TiNbRu2 (P4/mmm) was studied in revPBE, where its average volume per atom equals 15.5 Å^3/atom.